First-principles data

compound; system; functional; remark; log10(k∞,max/s⁻¹) at 200 °C; log10(k∞,max/s⁻¹) at 300 °C; log10(k∞,max/s⁻¹) at 400 °C
gas-phase reaction Ag(acac) → Ag + acac; acac: acetylacetonato; a collision-limit estimate on PBE0-D3(BJ); not checked against measurements; -7.1; -2.9; 0.1